Calculated properties

- AlI3 adsorbed on Al-terminated θ-CuAl2(001) precovered with 2.2 acac per nm², 1.83 nm² cell, acac: acetylacetonate: r2SCAN+rVV10//rev-vdW-DF2 (remark: the same calculation in rev-vdW-DF2 missed its lab check on clean surfaces; the layer rearranges into a higher form than its reference, and a lower one may exist; an adsorbed state may be short-lived; the layer has a lower arrangement that the search missed; the clean surface's cell may differ in width) change in adsorption energy from the clean surface (positive if weaker) 0.75 eV
- amorphous In-Ga-Zn-O (In:Ga:Zn = 2:1:2), In atom (neighbours O at 2.07, 2.10, 2.12 and 2.20 Å; nearest metal In at 3.13 Å; 2.05 Å from the defect) with the most spin in its sphere at an O vacancy with one H 3.6 Å away (charge 0; as H on metal; the missing O was bonded to 1 In, 1 Ga and 1 Zn; the metals nearest to the vacant site are In at 1.9 Å, In at 2.0 Å, In at 2.1 Å, In at 3.3 Å and In at 3.8 Å): HSE06 on r2SCAN geometries (remark: a learned potential made the glass; this form is never the stable one in HSE06) net s spin on the atom (in its PAW sphere) 0.072 electrons, net p spin on the atom (in its PAW sphere) 0.040 electrons, net d spin on the atom (in its PAW sphere) 0.010 electrons
- zinc blende cadmium(II) telluride, F–vacancy defect pair (F_Te–V_Cd), lowest-energy structure taken separately for each charge: HSE06 (remark: not checked against measurements) lowest principal value of the elastic dipole (positive if it expands the crystal) (charge +1, Fermi level at the valence band top) -5.7 eV, middle principal value of the elastic dipole (positive if it expands the crystal) (charge +1, Fermi level at the valence band top) 1.5 eV, highest principal value of the elastic dipole (positive if it expands the crystal) (charge +1, Fermi level at the valence band top) 3.1 eV
- gas-phase reaction MoCp2 + SiH3NHSiH3 → MoH(N(SiH3)2)Cp2, second reactant: a molecular model of an imide bridge; surface modeled: silicon nitride: PW6B95-D3(BJ)//ωB97X-D3(BJ) (remark: not checked against measurements) activation enthalpy at 298 K (from separated reactants, triplet path) 115.5 kJ/mol
- beta-Ga2O3 (C2/m), Cd on Ga's site, on the Ga site with 6 O neighbours at a mean 2.00 Å, net spin 1 μB at charge 0 and 0 μB at charge -1: DD-r2SCAN (remark: the host also self-traps holes; such values missed their lab check) vertical emission energy if radiative (hole capture at charge -1) 0.72 eV, vertical photoionization energy (hole release from charge 0) 2.84 eV
- single-layer SnS-type Pb2STe with upper Pb/S and lower Pb/Te atoms, undistorted form, cell fixed to the polar phase: r2SCAN+rVV10 (remark: not checked against measurements) energy relative to the polar form 78.39 meV per 4-atom cell
- Ti(C7H4O3)(OH)4²⁻ (aq), octahedral, singlet, ligand bound by 1 carboxyl O and 1 phenolic O; ligand, in any protonation state: salicylate: B3LYP-D4/C-PCM with no outer waters bond length from Ti to the ligand's phenolic O 1.971 Å, bond length from Ti to the ligand's carboxyl O 2.085 Å, shortest bond length from Ti to hydroxide 1.925 Å, longest bond length from Ti to hydroxide 1.949 Å
- the aqueous oxidation of the Ge-Se bond of GeH2(OH)-SeGeH3 (a cluster model of GeSe) by H2O2, 3 further explicit waters, etchant at 1 mol/L, multistep oxidation: B3LYP-D4/C-PCM (remark: this method missed its lab check; B3LYP-D4 and ωB97M-V disagree, so the saddle may be misplaced) Gibbs energy rise at 25 °C (between the two points that set ωB97M-V's barrier) 90.9 kJ/mol